First-principles data

compound; space group; system; theory; distance from Y to O (the 5th nearest O) [Å]; stretching force constant between Y and O (the 5th nearest O) [eV/Å²]; distance from Y to O (the 6th nearest O) [Å]; stretching force constant between Y and O (the 6th nearest O) [eV/Å²]; distance from Y to O (the 7th nearest O) [Å]; stretching force constant between Y and O (the 7th nearest O) [eV/Å²]
monoclinic HfO2; P21/c; Y at the Hf position (Y_Hf), q = -1; HSE06; 2.28; 3.1; 2.31; 1.8; 2.33; 1.9